MnFeCoNi<sub>5</sub> (Pmmm, No. 47) by DFT-r2SCAN => density of states within about 0.2 eV of the Fermi level 0.450 states/eV per atom, spin polarisation near the Fermi level -36.09 %, largest spin moment on one atom 3.482 μB
rock-salt ScBi, [111] axis strained uniaxially by +1% by PET-MAD-S 1.6 (machine-learned potential) => volume 27 Å³ per atom